Calculated properties

1. K3MoO3F3 (space group R3): DFT-PBEsol elastic constant C33 37.81 GPa, elastic constant C44 18.41 GPa, Poisson's ratio (Hill average) 0.302, longitudinal speed of sound in a polycrystal 4.200 km/s, transverse speed of sound in a polycrystal 2.237 km/s, elastic Debye temperature 289.4 K
2. BaAu4ZnIn intermetallic (space group I-4m2): DFT-HSE06 elastic constant C33 129.4 GPa, elastic constant C44 15.23 GPa, Poisson's ratio (Hill average) 0.371, longitudinal speed of sound in a polycrystal 2.898 km/s, transverse speed of sound in a polycrystal 1.314 km/s, elastic Debye temperature 158.8 K
3. yttrium ruthenium germanide YRuGe3 (space group I4mm): DFT-PBEsol elastic constant C33 172.7 GPa, elastic constant C44 36.63 GPa, Poisson's ratio (Hill average) 0.338, longitudinal speed of sound in a polycrystal 4.808 km/s, transverse speed of sound in a polycrystal 2.382 km/s, elastic Debye temperature 300.4 K
4. Sr4AsBiO (space group I4mm): DFT-PBEsol elastic constant C33 73.39 GPa, elastic constant C44 25.21 GPa, Poisson's ratio (Hill average) 0.230, longitudinal speed of sound in a polycrystal 3.898 km/s, transverse speed of sound in a polycrystal 2.310 km/s, elastic Debye temperature 247.8 K
5. CaS2O6 (space group R3): HSE06+D3(BJ) elastic constant C33 20.68 GPa, elastic constant C44 1.86 GPa, Poisson's ratio (Hill average) 0.314
6. SrW2Si2C (space group P4/mmm): SOGGA11 elastic constant C33 187.8 GPa, elastic constant C44 87.25 GPa, Poisson's ratio (Hill average) 0.205, longitudinal speed of sound in a polycrystal 5.647 km/s, transverse speed of sound in a polycrystal 3.441 km/s, elastic Debye temperature 439.8 K
7. Cd3HgS2Se2 (space group R3m): DFT-PBEsol elastic constant C33 88.28 GPa, elastic constant C44 13.57 GPa, Poisson's ratio (Hill average) 0.369, longitudinal speed of sound in a polycrystal 3.607 km/s, transverse speed of sound in a polycrystal 1.643 km/s, elastic Debye temperature 184.8 K
8. Sn2Ge3SeTe4 (space group R3m): rVV10 elastic constant C33 37.21 GPa, elastic constant C44 20.61 GPa, Poisson's ratio (Hill average) 0.259, longitudinal speed of sound in a polycrystal 3.211 km/s, transverse speed of sound in a polycrystal 1.831 km/s, elastic Debye temperature 194.5 K
9. cesium lithium sulfide CsLiS (space group P-6m2): DFT-PBEsol elastic constant C33 52.87 GPa, elastic constant C44 13.54 GPa, Poisson's ratio (Hill average) 0.246, longitudinal speed of sound in a polycrystal 3.635 km/s, transverse speed of sound in a polycrystal 2.110 km/s, elastic Debye temperature 234.1 K
10. yttrium lutetium aluminum oxide Y2LuAlO6 (space group R-3): DFT-PBEsol elastic constant C33 219.3 GPa, elastic constant C44 54.16 GPa, Poisson's ratio (Hill average) 0.279, longitudinal speed of sound in a polycrystal 6.084 km/s, transverse speed of sound in a polycrystal 3.369 km/s, elastic Debye temperature 488.0 K
11. Mg4Cu2In intermetallic (space group R-3m): DFT-PBEsol elastic constant C33 69.88 GPa, elastic constant C44 19.76 GPa, Poisson's ratio (Hill average) 0.382, longitudinal speed of sound in a polycrystal 3.990 km/s, transverse speed of sound in a polycrystal 1.745 km/s, elastic Debye temperature 222.1 K
12. magnesium platinum gallium silicide Mg4Pt2GaSi (space group P-6m2): DFT-PBEsol elastic constant C33 166.8 GPa, elastic constant C44 57.02 GPa, Poisson's ratio (Hill average) 0.237, longitudinal speed of sound in a polycrystal 5.168 km/s, transverse speed of sound in a polycrystal 3.036 km/s, elastic Debye temperature 388.5 K